{"formula": "AgMgAcP2", "sg": "P3m1", "xc": "r²SCAN", "density [g/cm³]": 5.96, "energy above competing phases [meV/atom]": -15, "cohesive energy [eV/atom]": 3.98}
{"formula": "Ir2MnAl", "sg": "P4/mmm", "case": "double counting: fixed, kelvin: 600", "xc": "PBEsol+DMFT at 600 K with a fixed double counting, paramagnetic", "paramagnet's gap by DMFT [eV]": 0.0, "paramagnet's largest lasting local moment along one axis by DMFT [μB]": 3.8, "largest instantaneous local moment along one axis by DMFT [μB]": 3.90}